With r2SCAN+rVV10, we obtain for YPdZn (Pnma, no. 62) a formation enthalpy of -0.8 eV per atom. With r2SCAN+rVV10, we obtain for CuAlTeS (I212121, no. 24) a formation enthalpy of -0.6 eV per atom. With DFT (r2SCAN), we obtain for MgTa3Os4 (I4/mmm, no. 139) a formation enthalpy of -0.4 eV per atom. Calculations on CuTa2S4 (P3m1, no. 156) with optB86b-vdW yield a formation enthalpy of -1.0 eV per atom. With DFT (r2SCAN), we obtain for YCu4Au8 (I4/mmm, no. 139) a formation enthalpy of -0.3 eV per atom. Calculations on Cs3Ir2O8 (R-3m, no. 166) with DFT (r2SCAN) yield a formation enthalpy of -1.1 eV per atom. Calculations on ScCd3 (P63/mmc) with r2SCAN+rVV10 yield a formation enthalpy of -0.3 eV per atom. Calculations on Ca7Ag16GaTe16 (P-3m1, no. 164) with HSEsol yield a formation enthalpy of -0.7 eV per atom. With r2SCAN+rVV10, we obtain for orthorhombic BiSbSe3 (Pnma) a formation enthalpy of -0.4 eV per atom. With DFT (r2SCAN), we obtain for YSc3O6 (Ibca) a formation enthalpy of -3.8 eV per atom. With DFT-PBEsol, we obtain for Co2Ge (Pnma, no. 62) a formation enthalpy of -0.2 eV per atom. Calculations on SrBi2Se4 (R-3m, no. 166) with HSE06+D3 yield a formation enthalpy of -0.9 eV per atom. Calculations on SmRhZn (Pnma, no. 62) with DFT (r2SCAN) yield a formation enthalpy of -0.7 eV per atom. Calculations on tetragonal garnet CaGeO3 with DFT (r2SCAN) yield a formation enthalpy of -2.5 eV per atom. Experiment gives CaGeO3 (triclinic, P-1) a formation enthalpy of -1285.3 kJ/mol (298 K). Calculations on Cu2SnTe2S (Cmc21, no. 36) with HSE06+D3 yield a formation enthalpy of -0.2 eV per atom. Calculations on HgCdPI (Pmma) with r2SCAN+rVV10 yield a formation enthalpy of -0.3 eV per atom. Calculations on Mn4Fe3Al (Cm, no. 8) with DFT (r2SCAN) yield a formation enthalpy of 0.0 eV per atom. With r2SCANh, we obtain for Zn8ZrTi7N16 (P1, no. 1) a formation enthalpy of -1.1 eV per atom. Calculations on half-Heusler ScNiBi with r2SCAN+rVV10 yield a formation enthalpy of -0.7 eV per atom. With r2SCAN+rVV10, we obtain for CaCdSiSe4 (Ama2) a formation enthalpy of -1.1 eV per atom. With r2SCAN+rVV10, we obtain for chalcopyrite AgInSe2 (no spin) a formation enthalpy of -0.5 eV per atom. When AgInSe2 (I-42d) is measured, the formation enthalpy is -241.8 kJ/mol, or -0.6265 eV/atom. Calculations on RbMo3Se3 (P63/m, no. 176) with DFT (r2SCAN) yield a formation enthalpy of -0.9 eV per atom. Calculations on theta-CuAl2 with DFT-PBEsol yield a formation enthalpy of -0.2 eV per atom. In the lab, it shows a formation enthalpy of -9.75 kcal/mol (298 K). With DFT (r2SCAN), we obtain for CuAl7W12O48 (P1) a formation enthalpy of -2.5 eV per atom. With r2SCANh, we obtain for Ag4Ir3V(SO4)8 (P-1, no. 2) a formation enthalpy of -1.2 eV per atom. With DFT (r2SCAN), we obtain for Rh7In3 (P21/m) a formation enthalpy of -0.2 eV per atom. With DFT (r2SCAN), we obtain for Pd3Ge4 (R-3m, no. 166) a formation enthalpy of -0.2 eV per atom. Calculations on Zr3NiGe3 (C2/m, no. 12) with DFT (r2SCAN) yield a formation enthalpy of -0.9 eV per atom. With DFT (r2SCAN), we obtain for SrPdCd2 (Cmcm) a formation enthalpy of -0.5 eV per atom. Calculations on MgCd2Se3 (Cmc21) with r2SCAN+rVV10 yield a formation enthalpy of -1.0 eV per atom. With DFT (r2SCAN), we obtain for Mg17AuAl11 (Cm, no. 8) a formation enthalpy of -0.1 eV per atom. Calculations on Hg8Cd15TcSe16S8 (P1, no. 1) with r2SCAN+rVV10 yield a formation enthalpy of -0.5 eV per atom.